monoclinic (P21/c) HfO2 with Sc on 6.25% of the cation sites and compensating vacancies on 1.56% of the O sites, clamped to the polar phase's (001) plane at -1% biaxial strain, in its own lowest orientation, one quasi-random Hf30Sc2O63 cell | DFT (r2SCAN) (remark: not checked against measurements) | ΔE vs. polar Pca21 film: -50.4 meV per formula unit
Pca2₁ HfO2 with 12.5% Y on cation sites, compensated by vacancies on 3.12% of O sites, clamped to the polar phase's (001) plane at -2% biaxial strain, in its own lowest orientation, one quasi-random Hf28Y4O62 cell | HSE06 on r2SCAN+rVV10 geometries (remark: not checked against measurements) | ΔE vs. polar Pca21 film: -31.4 meV per formula unit
polar Pca2₁ Hf0.5Zr0.5O2 with cation-site fractions of 6.25% Y and 6.25% Ta, clamped to the polar phase's (001) plane at 0% biaxial strain, in its own lowest orientation, one quasi-random Hf14Zr14Y2Ta2O64 cell | r2SCAN+rVV10 (remark: not checked against measurements) | ΔE vs. polar Pca21 film: 0.0 meV per formula unit
HfO2 with the monoclinic P21/c structure, Mg acceptors on 6.25% of the cation sublattice, O-site vacancies (3.12%) providing charge compensation, clamped to the polar phase's (111) plane at -2% biaxial strain, in its own lowest orientation, one quasi-random Hf30Mg2O62 cell | r2SCAN+rVV10 (remark: not checked against measurements; the monoclinic phase is strongly distorted) | ΔE vs. polar Pca21 film: -3.8 meV per formula unit
tetragonal (P42/nmc) HfO2 with Gd on 12.5% of the cation sites and compensating vacancies on 3.12% of the O sites, clamped to the polar phase's (111) plane at 0% biaxial strain, in its own lowest orientation, one quasi-random Hf28Gd4O62 cell | r2SCAN+rVV10 (remark: this method missed its lab check; the tetragonal cell is distorted, and is tetragonal only on average) | ΔE vs. polar Pca21 film: -9.3 meV per formula unit
non-polar orthorhombic (Pbcn) HfO2 with Gd on 6.25% of the cation sites and compensating vacancies on 1.56% of the O sites, clamped to the polar phase's (111) plane at +2% biaxial strain, in its own lowest orientation, one quasi-random Hf30Gd2O63 cell | r2SCAN+rVV10 (remark: not checked against measurements) | ΔE vs. polar Pca21 film: 57.2 meV per formula unit
antipolar orthorhombic (Pbca) ZrO2 doped with 6.25 cat.% Ga, charge-compensated by oxygen vacancies on 1.56% of the O sites, clamped to the polar phase's (001) plane at +3% biaxial strain, in its own lowest orientation, one quasi-random Zr30Ga2O63 cell | DFT (LDA) (remark: not checked against measurements; the polar phase is strongly distorted) | ΔE vs. polar Pca21 film: -7.4 meV per formula unit
antipolar orthorhombic (Pbca) HfO2 with La on 12.5% of the cation sites and compensating vacancies on 3.12% of the O sites, clamped to the polar phase's (001) plane at 0% biaxial strain, in its own lowest orientation, one quasi-random Hf28La4O62 cell | DFT (r2SCAN) (remark: not checked against measurements) | ΔE vs. polar Pca21 film: 1.8 meV per formula unit